| crystal | symmetry | system | theory | remark | result |
|---|---|---|---|---|---|
| Ba2MgSn6 | P-3m1 | (11-20) surface, 10.4 Å film | vdW-DF | - | work function 3.65 eV |
| Co₂Pt₂NiAl (010) surface | C2/m | 5.5 Å film | vdW-DF-cx | - | DOS near E_F (about ±0.2 eV) 1.306 states/eV per atom; spin polarization around the Fermi energy -69.56 %; largest local spin magnetic moment μ_spin 1.756 Bohr magnetons |
| MgZr₂Mo (110) surface | P4/mmm | 4.8 Å film | HSE12s | - | DOS near E_F (about ±0.2 eV) 0.844 states/eV per atom |
| Al3In5P8 | C2/m | - | GGA-PBEsol | - | V/N 19.1 Å³/atom |
| GeC | P2/m | neutral C vacancy (site 2 of 2), 32-atom cell, Ge-rich | PBEsol+D3(BJ) | doubtful: it includes the strain energy of another functional's geometry | formation energy 3.28 eV |
| Ir₄Al₂InSn₃ | Pm | - | OFR2 | - | DOS near E_F (about ±0.4 eV) 0.326 states/eV per atom |
| Li₂ThTl₂S₄ | C2/m | Li_Th⁰, 36-atom cell | r²SCAN | doubtful: the moment doesn't fit the electron count, so bands are partly filled on this k-mesh | total magnetic moment per cell 0.778 Bohr magnetons; largest local spin magnetic moment μ_spin 0.079 Bohr magnetons |
| Sc5NO5 | C2/m | - | GGA-PBEsol | without LO-TO splitting | highest phonon wavenumber at q = 0 (without LO–TO splitting) 573 cm⁻¹ |
| Cs2OsCl6 | Fm-3m | (110) surface, 10.8 Å film | r²SCAN | - | net magnetization 0.22 μB per atom |
| Nb₂Ru₃In (110) surface | P4/mmm | 4.5 Å film | HSE | - | work function 4.55 eV |
| MgTi2Sn | P4/mmm | - | PET-MAD-S 1.6 (machine-learned potential) | - | C44 70.42 GPa; Poisson's ratio (Voigt–Reuss–Hill average) 0.250 |
| MnFe6CoB4 | Cmm2 | neutral B vacancy (next to 2 B and 8 Fe), 36-atom cell, from the pure elements | r²SCAN | - | formation energy 1.67 eV |
| In₇AlP₄As₄ | Pm | Si_As (site 3 of 4), 12.5% Si | r²SCAN | - | a-axis lattice constant 7.300 Å; b lattice parameter 4.169 Å; lattice parameter c 14.02 Å; average distance from the dopant site to its 4 nearest neighbors 2.569 Å; atomic volume change ΔΩ/Ω_0 -0.222 % |
| rhombohedral BaBiO₃ (101̄0) surface | - | 7.1 Å film | AM05 | - | electron affinity 3.74 eV |
| Hf2SnS2Se4 | Cm | - | HSE06+D3(BJ) | - | calculated band gap E_g 1.06 eV |
| Ca₂Cu₄AlGe₃ | C222 | Au_Cu (site 3 of 3), 1 in 12 | HSE | - | substitutional energy -0.54 eV |